First-principles data

NbSi₂ in P6₂22, native Nb interstitial, Nb-Si dumbbell on Si's site, oriented about ⟨2-12⟩
functional: r2SCAN + dilute-defect thermodynamics
remark: not checked against measurements
Arrhenius formation energy at 300 °C at exact stoichiometry: 5.87 eV
effective defect formation energy E_f,eff from the local Arrhenius slope of concentration at 300 °C, off-stoichiometric with 0.2 at.% excess Nb: 3.50 eV
effective defect formation energy E_f,eff from the local Arrhenius slope of concentration at 300 °C, off-stoichiometric with 0.2 at.% excess Si: 8.10 eV

gaseous PtO2
functional: ωB97M-V//PBE0-D3(BJ)
ground-state multiplicity: 1

2-atom Cu cluster on the Ir(111) surface, lowest form found, unreacted with the surface
functional: GGA-PBEsol
remark: the same calculation in r2SCAN+rVV10 missed its lab check
−E_form per atom of the adsorbed cluster, relative to isolated adatoms (positive = stable): 0.08 eV
detachment energy of one atom to an isolated adatom: 0.17 eV
energy per atom relative to the bulk metal: 0.41 eV
mean adsorption energy per atom relative to free atoms (positive = exothermic): 3.67 eV

perovskite SrTiO3 with 1 Ge for Ti in 4 formula units, stress-free, space group P4/m
functional: GGA-PBEsol
remark: not checked against measurements
lowest zone-center optical phonon frequency of the 20-atom cell without LO-TO splitting: 45 1/cm
highest Γ-point optical phonon frequency (20-atom cell, without LO-TO splitting): 823 1/cm

low-density a-InGaZnO₄ (ρ = 5.53 g/cm³), Ga atom (bonded to 4 O; 3.78 Å from the defect) at an O vacancy (charge 0; the missing O was bonded to 1 Ga and 2 Zn; nearest metals Ga at 1.4 Å, Zn at 1.8 Å, Ga at 2.9 Å, Zn at 3.1 Å and Ga at 3.8 Å)
functional: HSE06 on r2SCAN geometries
remark: such values missed their lab check; a learned potential made the glass
⁷¹Ga quadrupole coupling C_Q (eQV_zz/h): -19.4 MHz

polar orthorhombic (Pca21) ZrO₂ with Ti on 9.38% of the cation sites, stress-free, one quasi-random Zr29Ti3O64 cell, single domain, axis 1 the long one and 3 along the polarization as counted from fluorite
functional: r2SCAN+rVV10
remark: not checked against measurements
stress-form piezoelectric constant (e33): -2.58 C m⁻²
stress-form piezoelectric constant (e31): -3.59 C m⁻²
stress-form piezoelectric constant (e32): -2.92 C m⁻²
stress-form piezoelectric constant (e15): -0.52 C m⁻²
stress-form piezoelectric constant (e24): 0.63 C m⁻²

Si_Al–C_N complex at the 180° domain wall lying in the (10-10) plane of wurtzite AlN, the zigzag inversion boundary IDB*, charge 0, defect at (0.333, 0.667, 0) and (-0.333, 0.333, 0) of the non-polar parent's cell, one defect per 93 Å² of wall
functional: r2SCAN+rVV10
min. C bond length (preferred domain): 1.78 Å
Bader charge of C in its preferred domain: -3.05 e

a 4-atom Pt cluster on bare wurtzite ZnO(10-10)
functional: r2SCAN+rVV10
remark: this method missed its lab check; reactions weren't searched for, so a lower one may exist
relative energy of the surface-bond-cleaving geometry versus the lowest-lying intact geometry: -0.21 eV

bare Ru(0001), reaction Ru(dmbd)(CO)3 → Ru(dmbd)(CO)2* + CO* (Ru(dmbd)(CO)3 = tricarbonyl(2,3-dimethylbutadiene)ruthenium) at a full inhibitor layer of acetylacetone (enol) (bound by Hacac → C5H7O2* + ½ H2; 2.5 per nm²), 1.57 nm² cell
functional: rev-vdW-DF2//r2SCAN+rVV10
remark: not checked against measurements; the inhibitors move aside, over an unknown barrier; the top may be a constrained point on the way into the layer
energy of the transition state with respect to the separated reactants: 1.23 eV

otherwise H-saturated Si(001)(2×1), reaction SiH3CH3(g) → SiH3* + CH3* (dissociative adsorption) at the two atoms of one dimer (bare Si and bare Si), 2.36 nm² cell
functional: RPBE//r2SCAN+rVV10
remark: r2SCAN+rVV10 missed its lab check on barriers
activation energy with respect to the adsorbed reactant: 1.22 eV
E_TS − E(separated reactants): 1.41 eV
reverse activation barrier E_a(rev): 3.10 eV
overall reaction barrier, maximum energy rise from any state to a subsequent state: 1.41 eV

initially unpassivated TiN(100) with hydrogen adsorbed to an areal density of 8.4 atoms/nm², 0.71 nm² cell
functional: r2SCAN+rVV10
remark: a rebuilt layer, which a real surface needn't reach; from a provisional projection
initial-state average ICOHP of the back bonds to N left unbroken, for surface Ti that gains 1 added H neighbours: -3.38 eV
⟨ICOHP⟩ of intact Ti–N backbonds, after modification, surface Ti with 1 added H: -3.54 eV

beta-Ga₂O₃, Mn at the Ga position, charge +1, spin 3/2, on the Ga site with 6 O at a mean 2.00 Å, about Cs symmetry, nucleus: O with 3 Ga at 1.89 to 2.13 Å and 1 Mn at 1.92 Å, 1.92 Å from the atom with the most spin
functional: HSE
¹⁷O principal hyperfine coupling constant (smallest in magnitude): -1.62 MHz
¹⁷O principal hyperfine coupling constant (middle by magnitude): -2.08 MHz
largest-magnitude principal value of the ¹⁷O hyperfine tensor: 7.25 MHz
core spin-polarisation contribution to A_iso(¹⁷O): -1.91 MHz